We ran r2SCAN on the (201) surface plane of Si₂Th₃ (space group P4/mbm, no. 127) (Si-terminated, with Th beneath) and found that its shift of the outer Si atoms toward the vacuum, relative to the slab midplane is -0.17 Å.
We ran HSE06 on substitutional Ni on the Zr site in 1T-S₂Zr (space group P3̄m1, no. 164) (remark: further charges may be stable) and found that its PL band width W(300 K) for electron capture by the -1 state is 0.43 eV.